First-principles data

crystal & space group & method & volume-normalised absorption cross-section of a small spherical particle in water over 400–700 nm [μm²/μm³] & volume-normalised absorption cross-section of a small spherical particle in water over 700–1350 nm [μm²/μm³] \\
\hline
Au5Mg4Pd & P4/mmm, no. 123 & DFT-r2SCAN & 17 & 2.4 \\
Fe2MnRh3 & P4/mmm, no. 123 & DFT-r2SCAN & 9.9 & 3.6 \\
GeNTi2 & R-3m, no. 166 & DFT-r2SCAN & 17 & 6.1 \\
AuMg2Zn & P4/mmm, no. 123 & DFT-r2SCAN & 6.9 & 1.3 \\
IrSr & P63/mmc, no. 194 & r²SCAN+rVV10 & 18 & 11 \\
FeMnTiW & F-43m, no. 216 & DFT-r2SCAN & 8.3 & 3.2 \\
AuZn2Zr3 & P4/mmm, no. 123 & DFT-r2SCAN & 17 & 5.1 \\
SrRhPdSb2 & P4/nmm & DFT-r2SCAN & 31 & 7.0 \\